Simulation summary

| Formula | Symmetry | Method | Remark | Result |
|---|---|---|---|---|
| InAsSSe3 | P1 | DFT-PBEsol | doubtful | mean electronic dielectric constant ε∞ 9.433; directionally averaged long-wavelength refractive index 3.071 |
| Ta2TiWC2 | P3m1 | DFT-PBEsol | - | heat of formation -0.56 eV/atom |